DFT results

formula, symmetry, system, theory, remark, result
m-hafnium dioxide, -, "complex of hydrogen in an interstitial position and a niobium atom occupying a hafnium lattice site, charge +1, C1 symmetry, local vibrational mode: the 2nd highest of 2, a bend or wag of H across its bond to O", HSE06 at r2SCAN's lattice, -, mode frequency (harmonic) 990 cm^-1
hydroxylated α-Al2O3(0001) slab bearing 15.3 bridging OH per square nanometer of surface, -, "band of the Al-O stretch of OH bonded to two Al (mixed with the bend of OH bonded to two Al; motion of the slab's own bonds; the higher in wavenumber of 2 such; one mode per cell) at the reacting site after the step O-H* + MoOCl4 → O-MoOCl3* + HCl, slab model with a cell area of 1.4 nm²", rev-vdW-DF2, "such values missed their lab check in r2SCAN+rVV10; the product may have lower forms; less sure, as it couples to atoms that were held", harmonic normal-mode frequency 711 cm^-1
elemental silicon, -, "complex of cobalt in an interstitial position and carbon at a substitutional site, charge 0, C2v symmetry, local vibrational mode: the 3rd highest of 3 found about its light atoms", RPBE at r2SCAN's lattice, further local modes may be missing, harmonic frequency calculated in the 64-atom host supercell with one k-point 591 cm^-1
β-Si3N4(0001) with NH2 and NH coverages of 6.0 and 6.0 nm⁻², -, "band of the Si-N stretch of NH2 bonded to Mo and Si (mixed with the motion of the slab's own bonds; one mode per cell) at the reacting site after the step Mo(CO)6 → Mo(CO)5* + CO, slab model with a cell area of 1.5 nm²", r2SCAN+rVV10, such values missed their lab check in r2SCAN+rVV10; the product may have lower forms, harmonic normal-mode frequency 786 cm^-1
gallium(III) nitride, -, "complex of a fluorine atom occupying a nitrogen lattice site and a boron atom occupying a gallium lattice site, charge +2, Cs symmetry, local vibrational mode: the 3rd highest of 9, mostly of atoms other than the defect's B and F", r2SCAN, -, mode frequency (harmonic) 809 cm^-1
Q³ α-cristobalite SiO2(101) surface (4.9 SiOH nm⁻²), -, "band of the O-H stretch of weakly hydrogen-bonded OH bonded to Si (2 modes per cell) at the reacting site before the step O-H* + HfCp(NMe2)3 → O-Hf(C5H5)(NMe2)2* + HNMe2, slab model with a cell area of 1.6 nm²", r2SCAN+rVV10, such values missed their lab check in r2SCAN+rVV10, intensity-weighted mean harmonic frequency 3697 cm^-1; ω_harm (D in place of H) 2693 cm^-1
gaseous TiClI⁺, -, "doublet, cation of: chloroiodotitanium", ωB97X-D3(BJ), -, "harmonic vibrational wavenumber (mode 1 of 3, in increasing order) 71 cm^-1; harmonic vibrational wavenumber (mode 2 of 3, in increasing order) 346 cm^-1; harmonic vibrational wavenumber (mode 3 of 3, in increasing order) 540 cm^-1"
H-covered (0001) surface of 4H-SiC with steps one bilayer high, -, "band of the bend of CH bonded to three Si (4 modes per cell) at the reacting site before the step H* + H* → H2(g) (at two neighbouring atoms of a step's edge (C-H and C-H); with very narrow terraces), slab model with a cell area of 2.6 nm²", rev-vdW-DF2, -, intensity-weighted mean harmonic frequency 937 cm^-1
c-indium sesquioxide, -, "complex of a nitrogen atom occupying an oxygen lattice site and a carbon atom occupying an oxygen lattice site, charge +3, C1 symmetry, local vibrational mode: the 2nd highest of 7", PBEsol at r2SCAN's lattice, "its lab check passed, but had no case like this", mode frequency (harmonic) 1209 cm^-1
Ge(110) with adsorbed H covering the rest of the surface, -, "band of the bend of GeH bonded to three Ge (2 modes per cell) at the reacting site before the step SiH2Cl2(g) → SiHCl2* + H* (at two bonded surface atoms (bare Ge and bare Ge)), slab model with a cell area of 1.4 nm²", PBEsol, -, intensity-weighted mean harmonic frequency 545 cm^-1
β-gallia, "C2/m, monoclinic", "complex of a carbon atom occupying an oxygen lattice site and a carbon atom occupying an oxygen lattice site, charge -2, at a 3-fold site of O, Ci but nearly C2h symmetry, local vibrational mode: the 3rd highest of 3, shared by the defect's C and C", RPBE at r2SCAN's lattice, "its lab check passed, but had no case like this; may lie within the host's longitudinal optical band", mode frequency (harmonic) 814 cm^-1